Computed values

Compound  Symmetry  Case  Method  Remark  Result  lab value
rhombohedral Cs$_2$Rb$_2$KCuSb$_2$  R-3m, #166  -  OFR2  -  computed band gap E$_g$ 0.92 eV  -
monoclinic barium mercury germanide (Ba$_3$Hg$_4$Ge$_2$)  C2/m, #12  -  MVS  -  near-Fermi-level density of states (DOS, window half-width ≈ 0.2 eV) 0.430 states/eV per atom  -
orthorhombic scandium zinc sulfide (Sc$_3$ZnS)  Cmcm, #63  -  GGA-PBEsol  -  formation enthalpy -0.97 eV per atom  -
ScB2  C2/m  on the lattice of ScC2  HSE  -  near-Fermi-level density of states (DOS, window half-width ≈ 0.2 eV) 0.294 states/eV per atom  -
LaFCl2  R3m  at 2 GPa  r2SCAN+D3(BJ)  doubtful: two programs disagree under rev-vdW-DF2  computed E$_g$^dir 4.812 eV  -
triclinic copper manganese oxide (CuMnO$_2$)  P-1, #2  +1% uniaxial deformation along [100]  vdW-DF2  -  net spin moment 0.00 μB/atom  -
tetragonal yttrium iron platinum silicide (Y$_2$FePt$_3$Si$_4$)  P-4m2, #115  -  HSE  without LO-TO splitting  highest optical phonon frequency at Γ 425 cm^-1  -
coesite (SiO2)  C2/c  -1.6% biaxial strain in the (010) plane  GGA-PBEsol  -  strain energy E$_s$ 4.599 meV atom⁻¹; average in-plane stress (tensile positive) -3.590 GPa  -
Ni3Pt5Si4  I-42m  I-42m order with 42% unlike pairs  HSE  -  near-Fermi-level density of states (DOS, window half-width ≈ 0.4 eV) 0.301 states/eV per atom  -
tetragonal titanium digermanide (TiGe$_2$)  I4/mmm, #139  -  WC  -  near-Fermi-level density of states (DOS, window half-width ≈ 0.2 eV) 0.918 states/eV per atom; avg. Fermi velocity v$_F$ 4.245 10⁵ m/s  -
rhombohedral indium cobalt sulfide (InCoS$_2$)  R-3m, #166  -  mBEEF  -  formation enthalpy -0.42 eV per atom  -
8H-carborundum  -  under biaxial strain of -2.4% in the (11-20) plane, other dimensions fixed  HSE  -  m$_e$* 0.37 mₑ  unstrained SiC (alpha, wurtzite, P63mc): electron mass = 0.6 m_e (300 K)